monoclinic barium bismuthate in #12; HSE06; lowest optical phonon at the zone centre (negative if imaginary) 54.77 cm⁻¹
TlAsF6 in R-3, -1.5% biaxial strain in the (11-20) plane; PBEsol; lowest optical phonon at the zone centre (negative if imaginary) 32.30 cm⁻¹; mean electronic relative permittivity 2.456; long-wavelength refractive index (mean over directions) 1.567
MgCu2SiS4 in I-42m, +2.25% biaxial strain in the (001) plane, other dimensions held; PBEsol; lowest optical phonon at the zone centre (negative if imaginary) 84.08 cm⁻¹; mean electronic relative permittivity 6.947; long-wavelength refractive index (mean over directions) 2.636
Sb3AlNAs3 in Cm, -1.5% biaxial strain in the (001) plane; r²SCAN (remark: doubtful: it relaxed to a cell whose proportions differ from the given one's by over 8%); lowest optical phonon at the zone centre (negative if imaginary) 28.92 cm⁻¹